| compound | symmetry | method | formation energy [eV atom⁻¹] | measured |
|---|---|---|---|---|
| Ce7Ni3 | P63mc | rVV10 | -0.2 | - |
| stannite Cu2CdSnSe4 | I-42m | optB86b-vdW | -0.3 | - |
| zinc-blende gallium(III) arsenide | - | vdW-DF-cx | -0.3 | formation enthalpy -17 kcal/mol (298 K) |
| Ca4Al6WO16 | I-43m | rev-vdW-DF2 | -3.1 | - |